{"compound": "adlayer of cod on Al/Cu-terminated η2-CuAl(001) (axes b < c < a)", "system": "1.48 nm² cell, cod: 1,5-cyclooctadiene", "method": "RPBE//rev-vdW-DF2", "remark": "not checked against measurements", "average chemisorption or physisorption energy per adsorbate at 0.7 per nm², negative if bound [eV]": -0.36, "average chemisorption or physisorption energy per adsorbate at 1.4 per nm², negative if bound [eV]": -0.21, "average chemisorption or physisorption energy per adsorbate at 2.0 per nm², negative if bound [eV]": -0.15, "average chemisorption or physisorption energy per adsorbate at 2.7 per nm², negative if bound [eV]": 0.16}